DFT results

Ag2CO3 (P21/m), -0.75% uniaxial strain along [100]
functional: PBEsol
mean electron mass: 0.78 m_e

C₂₂H₁₈O₂ (P1̄), at 3 GPa
functional: r²SCAN+D3(BJ)
remark: doubtful
mean electron mass: 4.48 m_e

As3 I2 Na1 O4 (Amm2), at 2 GPa
functional: PBEsol+D3(BJ)
mean electron mass: 0.26 m_e

KO (potassium peroxide) (Cmce), -1.5% axial strain in the [100] direction
functional: r²SCAN
mean electron mass: 1.00 m_e